Calculations on C16H11ClO (No. 1) with r2SCAN+rVV10+SOC yield a direction-averaged hole mass mh (harmonic mean) of 2.488 mₑ.

With HSE06+D3, we obtain for C8H8ClNO6 (No. 2) (remark: doubtful) a direction-averaged hole mass mh (harmonic mean) of 4.394 mₑ.

With r2SCAN+D3(BJ), we obtain for BeS (beryllium sulfide) (No. 164) a direction-averaged hole mass mh (harmonic mean) of 0.809 mₑ.

With r2SCAN+rVV10, we obtain for Ba2BiNbO6 (No. 146) a direction-averaged hole mass mh (harmonic mean) of 2.000 mₑ.

Calculations on SnGeO4 (No. 65) with mBJ yield a direction-averaged hole mass mh (harmonic mean) of 1.647 mₑ.

With AM05, we obtain for NaSr2Ca2B3N6 (No. 69) a direction-averaged hole mass mh (harmonic mean) of 0.770 mₑ.

Calculations on BaScAgSe3 (P21/m) (+0.8% biaxial strain in the (001) plane) with r2SCAN meta-GGA yield a direction-averaged hole mass mh (harmonic mean) of 0.547 mₑ, an elastic strain energy of 0.706 meV/atom and a half-trace of the in-plane stress tensor (compression negative) of 0.603 GPa.

With GFN1-xTB (tight binding), we obtain for SnSi7C8 (No. 160) ((0001) plane strained biaxially by +2%, remaining dimensions unchanged) a direction-averaged hole mass mh (harmonic mean) of 1.105 mₑ.

With r2SCAN meta-GGA, we obtain for CuInSi2O6 (No. 146) (remark: doubtful) a direction-averaged hole mass mh (harmonic mean) of 4.494 mₑ.

Calculations on CdPb4S5 (I4/mmm) (+2% uniaxial strain along [100]) with DFT (PBEsol) yield a direction-averaged hole mass mh (harmonic mean) of 0.209 mₑ, an elastic strain energy of 1.819 meV/atom and a uniaxial tensile stress (negative in compression) of 1.231 GPa.

Calculations on SbGa3Se6 (No. 11) (constrained to the SbAs3Se6 lattice) with r2SCAN+D3(BJ) yield a direction-averaged hole mass mh (harmonic mean) of 0.983 mₑ.

With mBJ, we obtain for Ag5Se2Cl (C2/m) a direction-averaged hole mass mh (harmonic mean) of 1.019 mₑ.

With DFT (PBEsol), we obtain for Mg4SnSe5 (No. 166) (applied [0001]–[11-20] shear of +2.25%) a direction-averaged hole mass mh (harmonic mean) of 0.577 mₑ, an elastic strain energy of 1.469 meV/atom and a shear component of the stress tensor of 0.970 GPa.

Calculations on Al6Se5S (No. 156) (under biaxial strain of -3% in the (0001) plane) with rev-vdW-DF2 yield a direction-averaged hole mass mh (harmonic mean) of 0.462 mₑ, an elastic strain energy of 16.98 meV/atom and a half-trace of the in-plane stress tensor (compression negative) of -3.826 GPa.

With DFT (PBEsol), we obtain for ZnSiO3 (R3c) a direction-averaged hole mass mh (harmonic mean) of 1.988 mₑ, a Voigt–Reuss–Hill shear modulus of 146.2 GPa, an isotropic Young's modulus in the Voigt–Reuss–Hill (VRH) scheme of 366.8 GPa, a single-crystal elastic constant C11 of 511.5 GPa and a single-crystal elastic constant C12 of 190.8 GPa.

Calculations on W4S3Se5 (Pm) (+1.6% biaxial strain in the (001) plane, other dimensions held) with rev-vdW-DF2 yield a direction-averaged hole mass mh (harmonic mean) of 0.760 mₑ, an elastic strain energy of 7.373 meV/atom and a half-trace of the in-plane stress tensor (compression negative) of 3.780 GPa.